Calculated properties

## GaAl₄P₂As₃ in I4̄m2, No. 119, uniaxial strain ∥ [110]: +1.5%
HISS results
calculated smallest direct gap: 2.494 eV